Calculations on NaNi2O4 in P2/m with r2SCAN (remark: the magnetic order is undecided) yield a magnetic moment of 0.14 μB/atom.